Computed values

Calculations on a C_N-C_N pair in h-boron nitride (at the measured lattice, charge +1, spin 1/2, about C2v symmetry, nucleus: B with 3 N at 1.43 to 1.46 Å, 2.92 Å from the atom with the most spin, mean of 2 alike) with r²SCAN on HSE06 geometries (remark: in a test radical the isotropic part was over 25% off the all-electron value) yield an isotropic hyperfine parameter a for ¹¹B of -3.63 MHz and a ¹¹B anisotropic hyperfine constant b (A∥ = a + 2b) of -0.57 MHz.